First-principles data

In$_8$AuLa$_2$ in No. 123 by r2SCAN -> La 5d PDOS per atom integrated over occupied states 2.5, E$_F$-referenced center of mass of the occupied La 5d partial DOS -2.33 eV, La 4f PDOS per atom integrated over occupied states 0.2, E$_F$-referenced center of mass of the occupied La 4f partial DOS -1.14 eV, Au 5d PDOS per atom integrated over occupied states 9.5, E$_F$-referenced center of mass of the occupied Au 5d partial DOS -5.50 eV
FeCaBaF$_7$ in No. 14 by r²SCAN+U -> Ba 5p PDOS per atom integrated over occupied states 6.0, centroid of the occupied Ba 5p PDOS (E$_{VBM}$ = 0) -8.76 eV, Fe 3d PDOS per atom integrated over occupied states 5.5, centroid of the occupied Fe 3d PDOS (E$_{VBM}$ = 0) -5.00 eV, F 2p PDOS per atom integrated over occupied states 5.8, centroid of the occupied F 2p PDOS (E$_{VBM}$ = 0) -1.87 eV
Hf2SnC in R-3m by r2SCAN -> Hf 5d PDOS per atom integrated over occupied states 3.0, Sn 5s PDOS per atom integrated over occupied states 1.4, E$_F$-referenced center of mass of the occupied Sn 5s partial DOS -7.96 eV, Sn 5p PDOS per atom integrated over occupied states 2.8, E$_F$-referenced center of mass of the occupied Sn 5p partial DOS -3.42 eV, C 2p PDOS per atom integrated over occupied states 3.3
C$_3$H$_7$Br$_2$NO$_2$Pb in No. 14 by r²SCAN+rVV10 -> Br 4p PDOS per atom integrated over occupied states 5.5, centroid of the occupied Br 4p PDOS (E$_{VBM}$ = 0) -1.68 eV